Calculated properties

* Ta2Ru2NiCo3 (C2/m, monoclinic): r²SCAN electron-phonon interaction constant lambda 0.324, electronic mean free path ℓ at 300 K 6.487 nm
* ordered Zn0.8Hg0.2Te (R3m, rhombohedral): GGA-PBEsol lowest zone-center optical phonon frequency (negative if imaginary) 20.64 cm⁻¹
* Al3VO4Cl4 (Fmm2, orthorhombic), on the lattice of Sc3VO4Cl4: LDA+U largest local spin magnetic moment μ_spin 1.974 μB
* NbRhSn (F-43m), +1.5% uniaxial strain along [111], other dimensions held: GW (G₀W₀@HSE06) calculated band gap 1.01 eV
* Ti3Pt3SnSi2 (Imm2, orthorhombic): GGA-PBEsol formation enthalpy -0.93 eV atom⁻¹
* TlNaTeBr4Cl2 (C2): HSE06 calculated lowest direct bandgap 3.180 eV
* LaPtSb (F-43m, cubic): r²SCAN electron effective mass m* 0.03 m_0
* Zr3ScIn2Al2 (I4mm, tetragonal): GGA-PBEsol average volume per atom 20.0 Å³/atom
* In5N3P2 (R-3m): HISS N(E) within ~0.2 eV of EF 0.154 states/eV per atom
* ordered Ge0.25Si0.75 (P-4m2, tetragonal), +0.75% biaxial strain in the (001) plane: WC strain energy per atom 1.134 meV per atom, average of the two in-plane principal stresses (tension taken as positive) 1.172 GPa
* Ba2SrHf2O7 (I4/mmm, tetragonal): HISS+SOC calculated lowest direct bandgap 5.954 eV
* AgGa2Ge (P4/mmm, tetragonal): LDA (remark: doubtful) ⟨vF⟩ 11.24 10⁵ m/s
* Cs3RbS2 (P-4m2), at 0.5 GPa: GGA-PBEsol lowest zone-center optical phonon frequency (negative if imaginary) 41.09 cm⁻¹, mean electronic dielectric constant ε∞ 3.613, mean long-wavelength refractive index 1.901, ne − no -0.001
* LiFeF4 (Cmmm, orthorhombic): GGA-PBEsol (remark: doubtful: the result may have an error that comes from the set-up or the analysis) largest local spin magnetic moment μ_spin 3.913 μB
* ordered In0.75Al0.25As (R3m, rhombohedral): PET-OMat-S+D3(BJ) (machine-learned potential) (remark: without LO-TO splitting) highest phonon wavenumber at q = 0 (without LO–TO splitting) 352 cm⁻¹
* CsZnSb (P-6m2): PET-OMat-S+D3(BJ) (machine-learned potential) Hill shear modulus 17.71 GPa, Young's modulus (Voigt–Reuss–Hill average) 42.98 GPa, elastic stiffness constant C11 71.47 GPa, elastic stiffness constant C12 19.03 GPa, elastic stiffness constant C13 6.29 GPa, elastic stiffness constant C33 35.92 GPa